Simulation summary

At the rev-vdW-DF2 level, Al(N(CH3)2)2(acac) adsorbed on Al/Cu-terminated θ-CuAl2(101) (acac: acetylacetonate) (remark: this method missed its lab check) shows an E_ad (negative = bound) of -2.15 eV and a reaction energy of formation from solid aluminum and the gases CH4, H2O, NH3 and H2 of 4.65 eV.
At the PBEsol on r²SCAN geometries level, Ti on Mo's site in Mo3Al [Pm-3n] (remark: not checked against measurements) shows a defect formation energy of dissolved Ti, chemical potentials fixed by bulk Ti and bulk Mo of -0.40 eV.
At the ωB97M-V/C-PCM//B3LYP-D4 level, cleavage of the Si-Si linkage in the Si cluster model SiH3-SiH3 by aqueous F⁻ (1 extra explicit H2O, 1 M etchant, associative mechanism) (remark: this method missed its lab check; with so few waters the separated reactants lie too high, so the etchant seems too reactive) shows a Gibbs free energy of the reactant complex relative to the separated reactants at 25 °C of 22.6 kJ/mol, a Gibbs energy change from the separated reactants to the first intermediate (adduct) at 25 °C of 14.2 kJ/mol, a relative Gibbs energy ΔG of INT2 (bond cleaved, incoming group bound to the central atom, 25 °C, separated reactants as zero) of 37.4 kJ/mol, a ΔG(isolated reactants → IM3) at 25 °C (bond broken and new group on the center in IM3) of 30.0 kJ/mol, a G(TS4) − G(separated reactants) for H transfer at 25 °C of 34.4 kJ/mol and a Gibbs free energy change from the separated reactants to the product complex at 25 °C of -73.4 kJ/mol.
According to HSE06, Ga_As defect near the interface between Al2O3 and As-terminated GaAs(001) (6.5 Å into the GaAs from interface 2, the lower As-terminated (001) face of GaAs against Al2O3, at a site bonded to 4 Ga) (remark: one site in one model; not converged with the cell's size; this method missed its lab check) has a vertical transition level relative to the valence band maximum of GaAs, q = 0 → -1 of 0.81 eV, a reorganisation energy released in charge state -1 after vertical charge transition from 0 of 0.35 eV, a vertical transition level relative to the valence band maximum of GaAs, q = -1 → 0 of 0.24 eV, a reorganisation energy released in charge state 0 after vertical charge transition from -1 of 0.22 eV and a mass-weighted displacement ΔQ between charge states 0 and -1 of 3.3 amu^½ Å.
According to ωB97M-V with measured sublimation enthalpies, the formation of Mo(s), C6H6(g), 6 HCN(g) and 9 H2(g) from Mo(C6H6)2(g) and 6 NH3(g) (remark: this method missed its lab check) has a ΔH_298K for the reaction of 8.85 eV.
At the LAK on r²SCAN geometries level, an O atom (bonded to 3 Ga; 1.92 Å from the defect) at interstitial H (charge -1; as a hydroxyl; nearest metals Ga at 2.5 Å, Ga at 2.5 Å, Ga at 2.5 Å, Zn at 2.6 Å and Ga at 3.2 Å) in amorphous gallium zinc oxide with an atomic Ga:Zn ratio of 5:1 (remark: such values missed their lab check; a learned potential made the glass; metals trap two of the electrons) shows a ¹⁷O quadrupolar coupling constant C_Q of 3.47 MHz.
According to optB86b-vdW on r²SCAN geometries, Sc diffusion by exchange with a vacancy in IrAl [Pm-3m] (replacing aluminum, with an aluminum-site vacancy as its partner) (remark: not checked against measurements; activation energies built on it missed their lab check) has a migration barrier in all three dimensions of 2.98 eV and an E_saddle,max (solute hops) − E_min (solute–vacancy pair) of 2.98 eV.
According to r2SCAN, Ta2N [P-3m1] (remark: not checked against measurements) has a bulk ballistic G/A along [10-10] (T = 300 K) of 0.706 ×10¹⁵ S/m².
At the harmonic transition-state theory on RPBE//rev-vdW-DF2 level, SiHCl3* dissociation to SiCl3* and H* on N(CH3)2-precovered (3.7 nm⁻²), Si-terminated C54-TiSi2(111) (1.36 nm² surface supercell) (remark: the barrier may be too high, as the path starts above the reactants' lowest state; the layer rearranges into a higher form than its reference, and a lower one may exist; DFT didn't follow the whole path; may be too fast, as any rise to the separated fragments isn't counted) shows a decadic logarithm of the reactive sticking coefficient at 300 °C in the absence of blocking by the layer of -23.3.
At the r2SCAN level, Mg on Al's site at the perfect basal screw dislocation in AlN [P63mc] (Burgers vector 1/3⟨11-20⟩, line along ⟨11-20⟩, core structure: shuffle set, in the middle of a six-membered ring, one defect per 12.4 Å of line) (remark: this method missed its lab check in Si) shows a defect–dislocation binding energy for q = -1, positive for attraction of 0.92 eV and a defect–dislocation binding energy for q = 0, positive for attraction of 1.39 eV.
At the binary-encounter-Bethe (BEB) theory on G0W0 levels//ωB97X-D3(BJ) level, gaseous InMe(OiPr) (name: isopropoxo(methyl)indium) (remark: this method missed its lab check) shows a peak value of the total electron ionisation cross-section Q_ion of 18.9 Å².
According to r²SCAN ΔSCF on r²SCAN+rVV10 geometries, an O atom (bonded to C and Hf; accepting an H bond from N; one of 4 alike) of intact adsorbed Hf(OMe)4 on NH/TiN(111) (1 ML, bulk-continuation N sites) (1.08 nm⁻² coverage) (remark: not checked against measurements; an idealized termination; the hole is probably overscreened in this small cell) has a core-level O 1s binding-energy shift (relative to O bonded to C and Hf in gaseous Hf(OMe)4, after adding the adsorbate-free surface's work function) of -3.78 eV and a final-state (screening) part of the O 1s shift (relative to O bonded to C and Hf in gaseous Hf(OMe)4, after adding the adsorbate-free surface's work function) of -1.67 eV.
At the HISS level, a Be–vacancy defect pair (Be_Ga–V_Ga) in GaN (total magnetic moment 1 μB for q = +1 and 0 μB for q = 0, metastable configuration at q = 0) (remark: the same atoms are lower as another defect; such values missed their lab check) shows a reorganization energy in charge state +1, from the optimized geometry of charge state 0 of 0.78 eV, a dimensionless Huang–Rhys coupling constant S for the defect relaxing in charge state +1 from its charge 0 geometry of 16, an effective phonon energy ħΩ in charge state +1, along the +1/0 configuration coordinate of 44 meV, a reorganization energy in charge state 0, from the optimized geometry of charge state +1 of 0.78 eV, a dimensionless Huang–Rhys coupling constant S for the defect relaxing in charge state 0 from its charge +1 geometry of 15 and an effective phonon energy ħΩ in charge state 0, along the +1/0 configuration coordinate of 46 meV.
At the DD-PBE0 on HSE06 geometries level, a Sc-on-Hf substitution in HfZrO4 [Pc] (polar orthorhombic phase, Hf and Zr in alternate (001) planes, charge +1, spin 1, about C1 symmetry, nucleus: Sc with 7 O at 2.08 to 2.25 Å, part of the defect, 2.15 Å from the atom with the most spin) (remark: a lower, rearranged state exists) shows a spin density integrated over the atom's Voronoi cell of -0.019 electrons.
At the DD-r²SCAN level, a Pd-on-Ga substitution in GaAs (spin magnetic moments of 2 and 1 μB in charge states -1 and -2, respectively) (remark: the spin is unsure; such values missed their lab check) shows a photoluminescence linewidth at 0 K for recombination of a valence-band hole with the defect in charge state -2 of 0.11 eV.
At the DD-PBE0 on HSE06 geometries level, a Zr–vacancy defect pair (Zr_Hf–V_O) in ferroelectric orthorhombic HfO2 (charge +1, spin 1/2, on the O site with 3 Hf at a mean 2.10 Å, about C1 symmetry, nucleus: Zr with 6 O at 2.11 to 2.21 Å, part of the defect and with the most spin) (remark: the isotropic part is numerically unsure by about 3 MHz; the electron may be partly the host's own; the isotropic part lacks core polarization) shows an isotropic ⁹¹Zr HFCC of -124 MHz.
According to ωB97X-D3(BJ), the gas-phase ligand-exchange reaction Sb(N(CH3)2)3 + SiH2Cl2 → Sb(N(CH3)2)2Cl + SiH2ClN(CH3)2 has a length of the first reactant's antimony–nitrogen bond undergoing reaction of 2.01 angstrom, a Mayer bond order of the reacting Sb-N bond in the first reactant of 0.89, a Hirshfeld atomic charge on antimony in reactant 1 of 0.45 e, a Si–Cl bond length (reacting bond, second reactant) of 2.04 angstrom, a MBO(Si–Cl) for the reacting bond in the second reactant of 1.18 and a q_Hirshfeld(Si) in reactant 2 of 0.35 e.
At the r²SCAN+rVV10 level, initially clean, unterminated 4H-SiC(11-20) after adsorbing 22.4 nm⁻² of F (surface unit cell of 1.07 nm²) (remark: a rebuilt layer, which a real surface needn't reach; from a provisional projection) shows an initial-state average ICOHP of the back bonds to C left unbroken, for surface Si that gains 1 added F neighbours of -7.04 eV and a mean ICOHP of the intact Si–C back bonds after modification, for surface Si bonded to 1 added F of -7.58 eV.
At the r²SCAN ΔSCF on r²SCAN+rVV10 geometries level, a Ga atom (in C2H5Ga; bonded to C, and to 4 O of the surface) of the adsorbed product of the step O-H* + O-GaEt2* → (O)2GaEt* + C2H6 (earlier: GaEt3 binds at O-H and loses Et as C2H6) on hydroxylated (010) face of beta-Ga2O3 bearing 5.8 terminal and 5.8 bridging OH groups per square nanometer (0.73 nm⁻² coverage) (remark: its lab check passed, but had no case like this; the product may have lower forms) shows a Ga 2p3/2 core-level shift with respect to the substrate line of -0.42 eV, an initial-state term of ΔE_B(Ga 2p3/2) relative to the substrate line of -0.44 eV and a Ga 2p3/2 final-state shift vs. the substrate line of 0.02 eV.
According to harmonic transition-state theory on rev-vdW-DF2, HCl* + O* → OH* + Cl* on the aluminum-terminated (100) surface of NiAl (remark: this method missed its lab check on barriers; no saddle, as the path falls straight to the products; a reactant or product has no intact minimum) has a 300 °C reverse rate constant per site at unit coverages, log10(k/s⁻¹) of -1.4.
At the r²SCAN+rVV10 level, an O atom (in ClOW; bonded to W, and to W of the surface) of reacted WOCl4 (split into ClOW (on W) and 3 × Cl (on W)) on bare W(110) (coverage 0.88 per nm²) (remark: other products may be lower) shows a bonded O–W distance of 1.87 angstrom, a bond length between adsorbate O and surface W of 1.97 angstrom and a height above the topmost non-hydrogen atom of the adsorbate-free surface of 2.2 angstrom.
According to binary-encounter-Bethe (BEB) theory on G0W0 levels//ωB97X-D3(BJ), gaseous Ir(PF3) (name: (trifluorophosphine)iridium) (remark: not checked against measurements) has a Maxwellian electron-impact ionization rate coefficient at T_e = 2 eV of 7.2e-16 m³/s, a Maxwellian electron-impact ionization rate coefficient at T_e = 3 eV of 4.4e-15 m³/s, a Maxwellian electron-impact ionization rate coefficient at T_e = 5 eV of 2.3e-14 m³/s and a Maxwellian electron-impact ionization rate coefficient at T_e = 10 eV of 1e-13 m³/s.
At the rev-vdW-DF2 level, the cleavage of HI* to H* + I* on Ir(111) with a preadsorbed F adlayer of areal density 13.6 nm⁻² (1.03 nm² surface supercell) shows a stretched I-H bond length in the TS geometry (bond breaking) of 1.77 angstrom, a modulus of the imaginary harmonic frequency of the transition structure on a rigid slab of 671 1/cm, a net adsorbate charge at the transition state from Bader analysis of 0.66 e and a change in forward activation energy on including zero-point energy of -0.07 eV.
At the r2SCAN level, In on Zn's site in MgZn3Se4 [P-43m] (an ordered alloy) shows a no. of unpaired e⁻ (charge +1) of 0.0 and a no. of unpaired e⁻ (charge 0) of 1.
According to TASK on r²SCAN geometries, cubic SrTiO3 (Pm-3m) with a 3.7% Sb fraction on the Ti sublattice (6.2×10²⁰ cm⁻³) (neutral dopants arranged periodically, fixed undoped r2SCAN cell, without spin-orbit interaction) (remark: not checked against measurements; forms that distort the whole host were lower) has a doping-induced valence band edge shift (aligned at the host cores) of -0.050 eV, a VBM spectral weight of 100 %, a Sb character of the VBM of 0.0 %, a dopant-induced CB edge shift (host-core reference) of 0.068 eV, an unfolded spectral weight of the conduction band minimum of 90 % and an atom-projected weight of Sb at the conduction band edge E_C of 0.1 %.
At the PBEsol on HSE06 geometries level, a regular Si-Si bond with added H (charge +1; 0.1 Å into the Si from the interface; nearest its centre are Si at 1.7 Å, Si at 2.0 Å and O at 2.1 Å) in a stack of SiO2 on Si(001) (remark: atoms' shifts narrowly missed their lab check; one small model of the interface; the passivant doesn't stay bonded at the defect; the named bond stays whole, and another breaks) shows a defect-induced initial-state Si 2p core-level shift for one atom 5.8 Å from the defect center of 0.34 eV.
At the PBEsol on r²SCAN+rVV10 geometries level, a free-standing (101)-cut membrane of rutile-structured GeO2 (P42/mnm) comprising 10 cationic layers (nothing adsorbed on either face) (remark: not checked against measurements) shows a specific surface energy (mean of both faces) of 1.61 J/m^2, an energy with the rutile-structured bulk (P42/mnm) taken as zero of 232.8 meV per cation and an absolute electrostatic potential energy difference between the vacuum regions on either side of the slab of 0.01 eV.
According to r2SCAN, a Zn atom (bonded to 4 O at 1.95 to 2.00 Å) in non-crystalline In–Ga–Zn oxide with [In]:[Ga]:[Zn] = 1:3:2 (pristine structure from quench run 8) (remark: such values missed their lab check; a learned potential made the glass) has a ⁶⁷Zn quadrupolar coupling constant C_Q of -16.6 MHz and a quadrupolar asymmetry of 0.70.
At the HSE06 on r²SCAN geometries level, an O atom (bonded to 2 In and 2 Zn; 3.15 Å from the defect) at interstitial H (charge -1; as H on metal; nearest metals Zn at 1.7 Å, In at 2.0 Å, Zn at 2.5 Å, In at 3.1 Å and In at 3.3 Å) in amorphous In-Zn oxide (In:Zn = 2:1) (remark: such values missed their lab check; a learned potential made the glass; usually not the lowest form at this charge; includes a lasting rearrangement of the glass) shows a ¹⁷O quadrupolar coupling constant C_Q of 2.61 MHz.
According to ωB97M-V/SMD//B3LYP-D4, Int-1 in the hydrolytic cleavage of the Si-N bond of the silicon nitride model SiF3-NHSiH3 by water in solution (6 further explicit waters, in pure water, associative path; at this point: adduct) has a Si–N(leaving group) Wiberg bond index of 0.72, a partial charge on the central Si from IAO population analysis of 1.96 e, an IAO partial charge of the leaving nitrogen atom of -1.18 e and a Wiberg bond order (WBO) of the new silicon–oxygen bond of 0.68.
According to PBEsol, the band of the antisymmetric N-H stretch of NH2 bonded to Si (one mode per cell) at the reacting site after the step N-H* + HfBr4 → N-HfBr3* + HBr on β-Si3N4(0001) with NH2 and NH coverages of 6.0 and 6.0 nm⁻² (1.5 nm² supercell) (remark: such values missed their lab check in r2SCAN+rVV10; the product may have lower forms) has an ω_harm of 3507 1/cm.
According to harmonic transition-state theory on rev-vdW-DF2, the decomposition of SiH2I2* to SiHI2* + H* over silicon-terminated tetragonal WSi2(112) with preadsorbed bromine (6.4 atoms/nm²) (1.24 nm² surface supercell) (remark: this method missed its lab check on clean surfaces' barriers; the layer has a lower arrangement that the search missed; the surface itself rearranges; the layer rearranges into a higher form than its reference, and a lower one may exist) has a decadic logarithm of the reactive sticking coefficient at 300 °C in the absence of blocking by the layer of -15.0.